crystal & system & method & remark & result \\
\hline
C11b MoSi$_{2}$ with Co substituted on Si sites at the (112)[1-10] symmetric tilt grain boundary & replacing silicon 2.8 Å from the grain-boundary plane, one solute atom for every 0.82 nm² & r2SCAN & not checked against measurements & E$_{seg}$ relative to a substitutional site in bulk MoSi$_{2}$ (negative if bound) -0.47 eV \\
C substituting for Si at the coincidence interface of tetragonal MoSi2(110) with β-Si3N4(0001) & solute at the most compressed of the Si sites, 0.53 nm² of interface per solute, matching 3:1 surface unit cells, rotated 29.9°, Si$_{3}$N$_{4}$ at 3.1% and 2.8% strain & r2SCAN & not checked against measurements; an idealized interface, with no sites tried inside the Si3N4; the solute relaxes over 1 Å off that site & E$_{seg}$ relative to a substitutional site in bulk MoSi$_{2}$ (negative if bound) -1.59 eV \\
As on the Si site at the coincidence interface between tetragonal MoSi$_{2}$(110) and Ti-terminated TiN(111) & one impurity atom per 0.71 nm², near-coincidence match of 4:9 surface cells, in-plane rotation 0.1°, misfit accommodated by straining TiN 0.9% and 0.6% & RPBE & not checked against measurements; an idealized interface, with no sites tried inside the TiN & segregation energy at the most stable site, relative to a substitutional site in bulk MoSi$_{2}$ (negative = favorable segregation) -0.43 eV \\